According to r²SCAN+rVV10, the reaction OH* + BuNH2 → C4H10N* + H2O (BuNH2 = butylamine) on amorphous HfO2 with 6.7 OH per nm² (1.19 nm² cell) (remark: one patch of a glass that a learned potential made) has a Bader partial charge on the reacting Hf atom in the transition-state structure of 2.69 e, a Bader partial charge on the reacting O atom in the transition-state structure of -1.27 e, a Bader partial charge on the reacting N atom in the transition-state structure of -1.30 e and a Bader partial charge on the reacting H atom in the transition-state structure of 0.60 e.